First-principles data

## gas-phase reaction Ta(NEt)Me3 → Ta(NEt)Me2 + Me
a collision-limit estimate on ωB97M-V//PBE0-D3(BJ) results
remark: not checked against measurements
log10 of an upper bound on the high-pressure rate constant in s⁻¹ at 200 °C: -19.7
log10 of an upper bound on the high-pressure rate constant in s⁻¹ at 300 °C: -13.1
log10 of an upper bound on the high-pressure rate constant in s⁻¹ at 400 °C: -8.5

## Ta (Im-3m), H migration by the interstitial mechanism, at the highest saddle for diffusion in three dimensions, H next to 5 Ta
r2SCAN meta-GGA results
H Bader charge: -0.69 e
QTAIM atomic basin volume of H: 4.4 Å3

## low-density a-InGaZnO4 (ρ = 5.53 g/cm³), O atom (bonded to 1 In, 1 Ga and 1 Zn at 1.82 to 2.08 Å), defect-free, quenched sample 7
r2SCAN meta-GGA results
remark: such values missed their lab check; a learned potential made the glass; the sign means little, as η is near 1
NQCC C_Q for ¹⁷O: -4.48 MHz
EFG tensor asymmetry: 0.94

## amorphous indium gallium zinc oxide with an atomic ratio of In:Ga:Zn = 1:3:6, O atom (bonded to 2 In, 1 Ga and 1 Zn; 2.69 Å from the defect) at interstitial H (charge -1; as H on metal; nearest metals Zn at 1.7 Å, In at 1.8 Å, In at 2.7 Å, Zn at 3.3 Å and In at 3.4 Å)
HSE06 on r2SCAN geometries results
remark: such values missed their lab check; a learned potential made the glass; usually not the lowest form at this charge
NQCC C_Q for ¹⁷O: -1.44 MHz

## TiNBr3 on the N/Ti-terminated (100) surface of TiN
r2SCAN+rVV10//rev-vdW-DF2 results
remark: the same calculation in rev-vdW-DF2 missed its lab check
formation energy relative to Ti(s), HBr(g), NH3(g) and H2(g): -7.49 eV

## gas-phase reaction ZnH(NMe2) → Zn + HNMe2
CCSD(T)//PBE0-D3(BJ) results
remark: not checked against measurements
reaction enthalpy change, ΔH_rxn (298 K): 7.6 kJ/mol

## amorphous SiO2 slab terminated with OH at an areal density of 4.1 nm⁻², etch step (*O)3SiF + H2(g) → (*O)2SiHF + *OH (H2 breaking the Si-O back bond), at the Si that starts bonded to F at 1.58, O at 1.60, O at 1.61 and O at 1.63 Å, whose 1.63 Å bond breaks, 1.45 nm² cell
HSE06-D3(BJ)//r2SCAN+rVV10 results
remark: not checked against measurements; one patch of a glass that a learned potential made; one site of one small amorphous model; the reference surface relaxed to a lower form; the surface is metastable, as it has a lower form
energy of adsorption before reaction (negative = favourable): -0.08 eV
E_rxn (product minus isolated reactants): 0.03 eV

## a-Al2O3 slab with 7.2 surface OH per nm², reaction O-H* + MoCl5 → O-MoCl4* + HCl at a full inhibitor layer of phenol (bound by phenol + OH* → C6H5O* + H2O; 3.6 per nm²), 1.11 nm² cell, gas at 10 Pa
transition-state theory on r2SCAN+rVV10 results
remark: not checked against measurements; from a constrained structure, not a true saddle; one patch of a glass that a learned potential made; the slab has a lower form; with estimated vibrations
log10 of the net turnover frequency in s⁻¹ at 250 °C, neglecting competing reactions: -17.8
log10 of the net turnover frequency in s⁻¹ at 400 °C, neglecting competing reactions: -14.4
log10 of the net turnover frequency in s⁻¹ at 550 °C, neglecting competing reactions: -12.2